Simulation summary

Task: estimate the PBE result for a nanosheet of In$_{2}$PBr.
Answer: ionization potential 5.6 eV

Task: estimate the PBEsol result for RuCoSi [Pm].
Answer: density of states within about 0.4 eV of the Fermi level 0.912 states/eV per atom

Task: estimate the PBE+D3(BJ) result for β-LiAl [Fd$\bar{3}$m].
Answer: density of states within about 0.2 eV of the Fermi level 0.164 states/eV per atom and mean Fermi velocity 5.532 10⁵ m/s

Q: What does SevenNet-l3i5 (machine-learned potential) give for CSiO4 [I41md]?
A: The energy of formation is -1.8 eV per atom.

Q: What does MACE-MPA-0 (machine-learned potential) give for In2NiSn [P3m1] (at 8 GPa)?
A: The volume is 20 Å³ per atom.

Q: What does PBE give for RuMoP [P$\bar{6}$2m]?
A: The calculated band gap is 0.0 eV.
In experiments on RuMoP (Co2P type, Pnma), the band gap is 0 eV (a metal, no gap).

Q: What does HSE06@PBE give for GeSi$_{2}$ [Imm2] (ε$_{biax}$ = -0.8% in the (001) plane)?
A: The calculated smallest direct gap is 1.662 eV.

Q: What does AM05 give for Hg$_{2}$Be$_{2}$S$_{3}$Se [P3m1]?
A: The energy of formation is -0.4 eV per atom.

Task: estimate the HSE06@PBE result for Sn$_{3}$GeO$_{8}$ [Pmmm] (-1.5% equibiaxial strain in (001), other strain components zero).
Answer: calculated smallest direct gap 2.948 eV

Q: What does PBE give for HfMoN$_{2}$ [P$\bar{3}$m1] (ε$_{biax}$ = -3% in the (0001) plane)?
A: The density of states within about 0.2 eV of the Fermi level is 0.231 states/eV per atom, the mean Fermi velocity is 3.971 10⁵ m/s, the energy relative to the unstrained cell is 36.69 meV/atom and the mean in-plane stress, positive in tension is -18.85 GPa.

Q: What does PBEsol give for Ag?
A: The lattice constant a is 4.051 Å, the density is 10.78 g/cm³, the mean distance to the nearest neighbour is 2.864 Å and the shortest distance from Ag to another atom is 2.864 Å.
As measured, Ag (Fm-3m) has a = 4.09 Å (fcc) and a density of 10.492 g/cm³ (polycrystal, 293 K, vacuum-distilled).

Task: estimate the PBEsol result for NaN3 [C2/m].
Answer: shortest distance from Na to its first shell of neighbours 2.477 Å and longest distance from Na to its first shell of neighbours 2.512 Å